Calculations on the mean spectrum of 8 random O atoms in amorphous InGaZnO4 of low density (5.53 g/cm³) (defect-free, quenched sample 1, 1 eV broadening, energy scale calibrated to ZnO's measured peak) with r2SCAN with half a core hole (remark: such values missed their lab check; a learned potential made the glass) yield an O K-edge XANES onset energy at σ = 0.25 Mb of 531.60 eV, an E_centroid (O K-edge XAS, 528–548 eV) of 538.63 eV, an O K-edge XANES peak energy (peak 1 of 2) of 534.6 eV and an E_peak (O K-edge XAS, 2nd of 2 peaks) of 538.9 eV.
With r2SCAN with a full core hole, we obtain for an O atom (neighbours Ga at 1.81 Å (which has 5 O), In at 2.08 Å (5 O), In at 2.09 Å (6 O)) in amorphous In-Ga-O with In:Ga = 3:1 (sample 1, generated by quenching, no defect introduced, smeared by 1 eV, energy axis anchored to the peak position measured for ZnO) (remark: such values missed their lab check; a learned potential made the glass) an O K-edge XANES onset energy at σ = 0.25 Mb of 531.96 eV, an E_centroid (O K-edge XAS, 528–548 eV) of 538.80 eV, an O K-edge XANES peak energy (peak 1 of 3) of 534.8 eV, an E_peak (O K-edge XAS, 2nd of 3 peaks) of 540.2 eV and a photon energy at the 3rd of 3 O K-edge absorption maxima of 543.3 eV.
With r2SCAN with a full core hole, we obtain for the mean spectrum of 8 random O atoms in glassy In₂O₃ (sample 1, generated by quenching, no defect introduced, smeared by 1 eV, energy axis anchored to the peak position measured for ZnO) (remark: such values missed their lab check; a learned potential made the glass) an O K-edge XANES onset energy at σ = 0.25 Mb of 531.62 eV, an E_centroid (O K-edge XAS, 528–548 eV) of 538.10 eV, an O K-edge XANES peak energy (peak 1 of 2) of 533.4 eV and an E_peak (O K-edge XAS, 2nd of 2 peaks) of 538.0 eV.
Calculations on an O atom (neighbours Zn at 1.82 Å (which has 4 O), Zn at 1.89 Å (4 O), Zn at 1.91 Å (4 O); 2.63 Å from the defect) at an O vacancy (charge +2; the missing O was bonded to 1 Ga and 2 Zn; nearest metals Zn at 1.9 Å, Ga at 2.4 Å, Zn at 2.5 Å, Ga at 2.8 Å and Zn at 3.6 Å) in amorphous mixed oxide of indium, gallium and zinc in the atomic proportions 1:3:6 (broadened by 1 eV, energy scale aligned to the experimental peak of ZnO) with LAK with a full core hole on r2SCAN geometries (remark: such values missed their lab check; a learned potential made the glass) yield an O K-edge XANES onset energy at σ = 0.25 Mb of 531.07 eV, an E_centroid (O K-edge XAS, 528–548 eV) of 538.97 eV, an O K-edge XANES peak energy (peak 1 of 5) of 534.1 eV, an E_peak (O K-edge XAS, 2nd of 5 peaks) of 536.3 eV, a photon energy at the 3rd of 5 O K-edge absorption maxima of 538.1 eV and an O K-edge XAS peak position (4th of 5 peaks) of 540.6 eV.
Calculations on an O atom (neighbours Zn at 1.98 Å (which has 4 O), In at 2.04 Å (4 O), In at 2.16 Å (5 O), Zn at 2.17 Å (5 O)) in amorphous mixed oxide of indium, gallium and zinc in the atomic proportions 2:1:2 (defect-free melt-quenched model 1, after rearrangement to a lower-energy configuration, 1 eV broadening, energies calibrated against the measured peak of ZnO) with r2SCAN with half a core hole (remark: such values missed their lab check; a learned potential made the glass) yield an O K-edge XANES onset energy at σ = 0.25 Mb of 531.49 eV, an E_centroid (O K-edge XAS, 528–548 eV) of 538.64 eV, an O K-edge XANES peak energy (peak 1 of 2) of 533.0 eV and an E_peak (O K-edge XAS, 2nd of 2 peaks) of 535.6 eV.
With r2SCAN with half a core hole, we obtain for an O atom (neighbours Zn at 1.96 Å (which has 5 O), Zn at 1.97 Å (4 O), Zn at 2.04 Å (4 O), In at 2.17 Å (6 O)) in amorphous In-Zn oxide (In:Zn = 1:1) (defect-free, quenched sample 2, 1 eV broadening, energy scale calibrated to ZnO's measured peak) (remark: such values missed their lab check; a learned potential made the glass) an O K-edge XANES onset energy at σ = 0.25 Mb of 531.78 eV, an E_centroid (O K-edge XAS, 528–548 eV) of 538.81 eV, an O K-edge XANES peak energy (peak 1 of 3) of 535.8 eV, an E_peak (O K-edge XAS, 2nd of 3 peaks) of 539.0 eV and a photon energy at the 3rd of 3 O K-edge absorption maxima of 545.3 eV.
With r2SCAN with a full core hole, we obtain for an O atom (neighbours In at 2.08 Å (which has 5 O), Ga at 2.09 Å (5 O), In at 2.12 Å (5 O), Zn at 2.14 Å (5 O)) in amorphous In-Ga-Zn oxide (In:Ga:Zn = 5:1:6) (defect-free, quenched sample 4, 1 eV broadening, energy scale calibrated to ZnO's measured peak) (remark: such values missed their lab check; a learned potential made the glass) an O K-edge XANES onset energy at σ = 0.25 Mb of 532.04 eV, an E_centroid (O K-edge XAS, 528–548 eV) of 538.41 eV, an O K-edge XANES peak energy (peak 1 of 4) of 534.5 eV, an E_peak (O K-edge XAS, 2nd of 4 peaks) of 538.2 eV, a photon energy at the 3rd of 4 O K-edge absorption maxima of 539.8 eV and an O K-edge XAS peak position (4th of 4 peaks) of 544.5 eV.
With r2SCAN with half a core hole, we obtain for an O atom (neighbours Zn at 2.02 Å (which has 4 O), Ga at 2.10 Å (5 O), In at 2.22 Å (6 O), In at 2.24 Å (6 O)) in amorphous In-Ga-Zn oxide (In:Ga:Zn = 3:1:2) (defect-free, quenched sample 2, 1 eV broadening, energy scale calibrated to ZnO's measured peak) (remark: such values missed their lab check; a learned potential made the glass) an O K-edge XANES onset energy at σ = 0.25 Mb of 531.71 eV, an E_centroid (O K-edge XAS, 528–548 eV) of 538.32 eV, an O K-edge XANES peak energy (peak 1 of 3) of 533.3 eV, an E_peak (O K-edge XAS, 2nd of 3 peaks) of 537.1 eV and a photon energy at the 3rd of 3 O K-edge absorption maxima of 540.4 eV.
Calculations on an O atom (neighbours Ga at 1.93 Å (which has 4 O), Ga at 2.02 Å (4 O), Zn at 2.07 Å (5 O), In at 2.30 Å (5 O); 2.9 Å from the defect) at an O vacancy (charge +2; the missing O was bonded to 2 Ga and 1 Zn; nearest metals Zn at 2.2 Å, Ga at 2.3 Å, Ga at 2.6 Å, Zn at 3.3 Å and Zn at 3.5 Å) in amorphous mixed oxide of indium, gallium and zinc in the atomic proportions 1:2:1 (broadened by 1 eV, energy scale aligned to the experimental peak of ZnO) with LAK with a full core hole on r2SCAN geometries (remark: such values missed their lab check; a learned potential made the glass) yield an O K-edge XANES onset energy at σ = 0.25 Mb of 531.79 eV, an E_centroid (O K-edge XAS, 528–548 eV) of 538.55 eV, an O K-edge XANES peak energy (peak 1 of 3) of 534.5 eV, an E_peak (O K-edge XAS, 2nd of 3 peaks) of 540.9 eV and a photon energy at the 3rd of 3 O K-edge absorption maxima of 543.8 eV.
With r2SCAN with a full core hole, we obtain for an O atom (neighbours Zn at 1.95 Å (which has 4 O), In at 2.04 Å (5 O), In at 2.10 Å (6 O)) in amorphous mixed oxide of indium, gallium and zinc in the atomic proportions 1:1:4 (sample 2, generated by quenching, no defect introduced, smeared by 1 eV, energy axis anchored to the peak position measured for ZnO) (remark: such values missed their lab check; a learned potential made the glass) an O K-edge XANES onset energy at σ = 0.25 Mb of 531.15 eV, an E_centroid (O K-edge XAS, 528–548 eV) of 538.67 eV, an O K-edge XANES peak energy (peak 1 of 4) of 532.7 eV, an E_peak (O K-edge XAS, 2nd of 4 peaks) of 534.3 eV, a photon energy at the 3rd of 4 O K-edge absorption maxima of 538.0 eV and an O K-edge XAS peak position (4th of 4 peaks) of 541.4 eV.
With r2SCAN with half a core hole, we obtain for an O atom (of a hydroxyl; neighbours In at 2.18 Å (which has 6 O), In at 2.19 Å (6 O), In at 2.27 Å (5 O); H at 0.984 Å; 0.98 Å from the defect) at interstitial H (charge +1; as a hydroxyl; nearest metals In at 2.3 Å, In at 2.5 Å, In at 2.6 Å, Ga at 2.6 Å and In at 3.2 Å) in amorphous In-Ga-Zn oxide (In:Ga:Zn = 5:1:3) (1 eV broadening, energy scale calibrated to ZnO's measured peak) (remark: such values missed their lab check; a learned potential made the glass) an O K-edge XANES onset energy at σ = 0.25 Mb of 533.75 eV, an E_centroid (O K-edge XAS, 528–548 eV) of 539.95 eV, an O K-edge XANES peak energy (peak 1 of 2) of 536.0 eV and an E_peak (O K-edge XAS, 2nd of 2 peaks) of 541.4 eV.
Calculations on an O atom (neighbours Ga at 1.85 Å (which has 5 O), In at 2.05 Å (5 O), In at 2.05 Å (4 O)) in amorphous In-Ga-Zn oxide (In:Ga:Zn = 4:1:1) (defect-free, quenched sample 2, 1 eV broadening, energy scale calibrated to ZnO's measured peak) with LAK with a full core hole on r2SCAN geometries (remark: such values missed their lab check; a learned potential made the glass) yield an O K-edge XANES onset energy at σ = 0.25 Mb of 532.30 eV, an E_centroid (O K-edge XAS, 528–548 eV) of 538.36 eV, an O K-edge XANES peak energy (peak 1 of 2) of 534.8 eV and an E_peak (O K-edge XAS, 2nd of 2 peaks) of 537.4 eV.
Calculations on an O atom (neighbours Ga at 1.93 Å (which has 5 O), In at 2.09 Å (5 O), In at 2.13 Å (4 O), In at 2.50 Å (7 O)) in amorphous In-Ga-Zn oxide (In:Ga:Zn = 10:1:1) (defect-free, quenched sample 3, 1 eV broadening, energy scale calibrated to ZnO's measured peak) with LAK with a full core hole on r2SCAN geometries (remark: such values missed their lab check; a learned potential made the glass) yield an O K-edge XANES onset energy at σ = 0.25 Mb of 531.93 eV, an E_centroid (O K-edge XAS, 528–548 eV) of 538.53 eV, an O K-edge XANES peak energy (peak 1 of 2) of 535.6 eV and an E_peak (O K-edge XAS, 2nd of 2 peaks) of 539.5 eV.
Calculations on an O atom (neighbours In at 2.12 Å (which has 6 O), In at 2.14 Å (6 O), In at 2.18 Å (5 O), In at 2.28 Å (4 O); 3.66 Å from the defect) at an O vacancy (charge 0; the missing O was bonded to 3 In; nearest metals In at 1.7 Å, In at 2.0 Å, In at 2.6 Å, Zn at 3.3 Å and In at 3.6 Å) in amorphous mixed oxide of indium, gallium and zinc in the atomic proportions 3:1:1 (broadened by 1 eV, energy scale aligned to the experimental peak of ZnO) with r2SCAN with half a core hole (remark: such values missed their lab check; a learned potential made the glass) yield an O K-edge XANES onset energy at σ = 0.25 Mb of 531.33 eV, an E_centroid (O K-edge XAS, 528–548 eV) of 538.54 eV, an O K-edge XANES peak energy (peak 1 of 2) of 533.2 eV and an E_peak (O K-edge XAS, 2nd of 2 peaks) of 540.4 eV.
With LAK with a full core hole on r2SCAN geometries, we obtain for an O atom (neighbours Ga at 1.87 Å (which has 4 O), Zn at 2.00 Å (5 O), In at 2.12 Å (5 O)) in amorphous mixed oxide of indium, gallium and zinc in the atomic proportions 1:3:2 (sample 1, generated by quenching, no defect introduced, smeared by 1 eV, energy axis anchored to the peak position measured for ZnO) (remark: such values missed their lab check; a learned potential made the glass) an O K-edge XANES onset energy at σ = 0.25 Mb of 531.56 eV, an E_centroid (O K-edge XAS, 528–548 eV) of 538.71 eV, an O K-edge XANES peak energy (peak 1 of 3) of 533.1 eV, an E_peak (O K-edge XAS, 2nd of 3 peaks) of 537.9 eV and a photon energy at the 3rd of 3 O K-edge absorption maxima of 540.3 eV.
With r2SCAN with a full core hole, we obtain for an O atom (neighbours Ga at 1.81 Å (which has 3 O), Ga at 1.89 Å (4 O), Ga at 1.97 Å (6 O); 2.83 Å from the defect) at an O vacancy (charge 0; the missing O was bonded to 3 Ga; nearest metals Ga at 1.3 Å, Ga at 1.8 Å, Ga at 1.9 Å, Ga at 3.2 Å and Ga at 3.4 Å) in amorphous Ga2O3 (1 eV broadening, energy scale calibrated to ZnO's measured peak) (remark: such values missed their lab check; a learned potential made the glass; includes a lasting rearrangement of the glass) an O K-edge XANES onset energy at σ = 0.25 Mb of 532.93 eV, an E_centroid (O K-edge XAS, 528–548 eV) of 539.14 eV, an O K-edge XANES peak energy (peak 1 of 3) of 534.7 eV, an E_peak (O K-edge XAS, 2nd of 3 peaks) of 537.0 eV and a photon energy at the 3rd of 3 O K-edge absorption maxima of 542.8 eV.